With r²SCAN, we obtain for tetragonal CuAl2Ru2 (space group P4/m) (m/n superlattice, m = 1, n = 1) a formation energy of -0.5 eV/atom.

Calculations on rhombohedral Ba2La4FeCo (space group R3m) (m/n superlattice, m = 1, n = 1) with MACE-MPA-0 (machine-learned potential) yield a volume of 37 Å³/atom.

With MACE-MPA-0 (machine-learned potential), we obtain for tetragonal ordered Pd2Ge0.5Si0.5 (space group P4/mmm) a volume of 16 Å³/atom.

With r²SCAN, we obtain for orthorhombic Cu3FeSe2S2 (space group Cmm2) (m/n superlattice, m = 1, n = 1) a volume of 20 Å³/atom.

With MACE-MPA-0 (machine-learned potential), we obtain for hexagonal RuB (space group P-6m2) a volume of 10 Å³/atom.

With SevenNet-0 (machine-learned potential), we obtain for tetragonal KNaNb2O6 (space group P4/mmm) (m/n superlattice, m = 1, n = 1) a volume of 13 Å³/atom.

With rMS-RPBEl, we obtain for cubic LiCoIrSi (space group F-43m) (m/n superlattice, m = 1, n = 1) a density of states within about 0.4 eV of the Fermi level of 0.378 states/eV per atom.

With mBEEF, we obtain for Cu10AlIn (space group P-62m) (1 + 1 superlattice) a density of states within about 0.4 eV of the Fermi level of 0.271 states/eV per atom.

Calculations on tetragonal Sc2AuCd (space group P4/mmm) with AM05 (remark: doubtful: it includes the strain energy of another functional's geometry) yield a formation energy of -0.6 eV/atom.

With PBEsol, we obtain for monoclinic K2AlInSb2 (space group P2/m) (m/n superlattice, m = 2, n = 2) a volume of 34 Å³/atom.

Calculations on Ni2GaSnAl (space group P2/c) (2 + 2 superlattice) with r²SCAN yield a density of 7.391 g/cm³, a mean distance to the nearest neighbour of 2.464 Å, a lattice constant a of 4.999 Å, a lattice constant b of 8.346 Å, a lattice constant c of 7.168 Å and a β of the conventional cell of 90.60 °.

Calculations on rhombohedral Nb2Ta2Co6AgIr (space group R3m) (m/n superlattice, m = 2, n = 2) with r2SCAN+rVV10 (remark: doubtful: it includes the strain energy of another functional's geometry) yield a formation energy of 0.0 eV/atom.

With r2SCAN+rVV10, we obtain for tetragonal Ti4CdAu (space group P4/mmm) (m/n superlattice, m = 1, n = 1) a density of states within about 0.4 eV of the Fermi level of 0.761 states/eV per atom.

Calculations on CrIrCo (space group P21/m) with r²SCAN yield a density of 14.15 g/cm³, a mean distance to the nearest neighbour of 2.496 Å, a lattice constant a of 4.456 Å, a lattice constant b of 4.082 Å, a lattice constant c of 4.492 Å and a β of the conventional cell of 119.5 °.

With r²SCAN, we obtain for tetragonal SrGeN (space group P4/nmm) an elastic constant C33 of 247.6 GPa, an elastic constant C44 of 11.62 GPa, a Poisson's ratio (Hill average) of 0.323, a longitudinal speed of sound in a polycrystal of 4.546 km/s, a transverse speed of sound in a polycrystal of 2.325 km/s and an elastic Debye temperature of 292.8 K.

Calculations on trigonal VCrN (space group P-31m) (m/n superlattice, m = 2, n = 2) with HSE06 yield a formation energy of -0.3 eV/atom.

With HSE03, we obtain for monoclinic Mg3ZnSe2S2 (space group Pm) (m/n superlattice, m = 2, n = 2) an onset of strong absorption (10 per μm) of 4.448 eV, a reflectance at 589 nm of 14.10 %, a refractive index at 589 nm of 2.202, an extinction coefficient at 589 nm of 0.000, a refractive index at 193 nm of 2.830 and an extinction coefficient at 193 nm of 1.525.

With HSE06, we obtain for monoclinic Sn2CdGeSeSTe2 (space group Pm) (m/n superlattice, m = 2, n = 2) a calculated band gap of 0.0 eV.

Calculations on rhombohedral Cu2InGaO4 (space group R-3m) (m/n superlattice, m = 1, n = 1) with r²SCAN yield a formation energy of -1.4 eV/atom.

With PET-OMAD-S (machine-learned potential), we obtain for triclinic Ba2Ca2SeSTe2 (space group P-1) (m/n superlattice, m = 2, n = 2) a volume of 32 Å³/atom.

With r2SCAN+D3(BJ), we obtain for SnSe2 (space group I-42d) an onset of strong absorption (10 per μm) of 2.272 eV, a reflectance at 589 nm of 28.47 %, a refractive index at 589 nm of 3.275, an extinction coefficient at 589 nm of 0.197, a refractive index at 193 nm of 1.875 and an extinction coefficient at 193 nm of 1.844. Experimentally, SnSe2 (P-3m1) has a refractive index of 2.88 (at 589 nm, least principal value).

Calculations on tetragonal GeSnC (space group I4_1md) with r²SCAN yield a density of states within about 0.4 eV of the Fermi level of 0.328 states/eV per atom.

Calculations on trigonal SnPbMg2Se2Te2 (space group P3m1) (m/n superlattice, m = 1, n = 1) with r²SCAN (remark: doubtful) yield a mean electron effective mass of 0.36 m_e.

With HSE06, we obtain for hexagonal InSn (space group P-6m2) (m/n superlattice, m = 1, n = 1) a density of states within about 0.4 eV of the Fermi level of 0.464 states/eV per atom.